Formula; Symmetry; System; Theory; Mean-field Curie temperature from disordered local moments [K]
Zr3Fe5Al; P63/mcm, no. 193; transition: Curie; r2SCAN disordered spins; 2032